Compound	Space group	Case	Theory	Remark	Mean in-plane stress, positive in tension [GPa]
B2 iron monoaluminide	-	ε_biax = +1% in the (110) plane	GGA-PBEsol	doubtful	3.982
SnGe3Te4	Cm	+2.4% (001) biaxial strain, out-of-plane dimension fixed	GGA-PBEsol	-	2.022